Simulation summary

ZrO2:Sn (6.25 cat%) in the monoclinic P21/c phase, stress-free, one quasi-random Zr30Sn2O64 cell by r2SCAN+rVV10 → mean q_B(Sn) 2.60 e, mean q_B(Zr) 2.68 e, mean q_B(O) -1.34 e